First-principles data

We ran MACE-MPA-0 (machine-learned potential) on a 2D sheet of orthorhombic Fe4SeTe3 (Amm2, No. 38) (number of layers: 1) (remark: doubtful: it includes the strain energy of another functional's geometry) and found that its energy of formation is -0.10 eV per atom. When chalcopyrite CdSiAs2 (I-42d) is calculated with r²SCAN, the energy of formation is -0.20 eV per atom. When it is measured, the formation enthalpy is -74.5 kJ/mol. When monoclinic Al3Ga2In3NP7 (Cm, No. 8) is calculated with r²SCAN (remark: doubtful: it includes the strain energy of another functional's geometry), the energy of formation is -0.46 eV per atom. When a 2D sheet of rhombohedral CaINiP (R3m, No. 160) (number of layers: 1) is calculated with PET-OMat-S (machine-learned potential) (remark: doubtful: it includes the strain energy of another functional's geometry), the energy of formation is -0.77 eV per atom. When Ca4SnPbO8 (P2/m) is calculated with PBEsol (remark: doubtful: it includes the strain energy of another functional's geometry), the energy of formation is -2.39 eV per atom. When monoclinic S3Se3Sn2Zr (Cm, No. 8) is calculated with rev-vdW-DF2, the energy of formation is -0.75 eV per atom. We ran PET-MAD-S 1.6 (machine-learned potential) on tetragonal Ag4Na4SSeTe2 (I4mm, No. 107) and found that its energy of formation is -0.69 eV per atom. When tetragonal Au8BiIn3Pd4 (I4/mmm, No. 139) is calculated with PBEsol, the energy of formation is -0.22 eV per atom. We ran LAK on tetragonal Hf5O16Si2Zr (I-4m2, No. 119) (remark: doubtful: it includes the strain energy of another functional's geometry) and found that its energy of formation is -3.65 eV per atom. When anti-NiAs-type NNb is calculated with r²SCAN, the energy of formation is -1.31 eV per atom. In experiments on NNb (phase not stated), the formation enthalpy is -56.2 kcal/mol (298 K). We ran BLYP on tetragonal Ba2MoO8W (I-4, No. 82) and found that its energy of formation is -2.87 eV per atom. When a 2D sheet of monoclinic MoO4Ta (Pm, No. 6) (number of layers: 1) is calculated with rev-vdW-DF2, the energy of formation is -2.24 eV per atom. We ran PBEsol on Mg2HfTiO6 (P4mm) and found that its energy of formation is -2.88 eV per atom. We ran rSCAN on a 2D sheet of monoclinic BiSbSeTe2 (C2/m, No. 12) (number of layers: 1) (remark: doubtful: it includes the strain energy of another functional's geometry) and found that its energy of formation is -0.25 eV per atom. When Ga4AlAs5 (Imm2) is calculated with MACE-MPA-0 (machine-learned potential), the energy of formation is -0.38 eV per atom. We ran SevenNet-0 (machine-learned potential) on PbHfSi3O9 (P-6c2) and found that its energy of formation is -2.79 eV per atom.